Simulation summary

With HSE06, we obtain for S substituting for Se in GeSe2 [I-42d] (1 in 32) a substitution energy of -0.1 eV.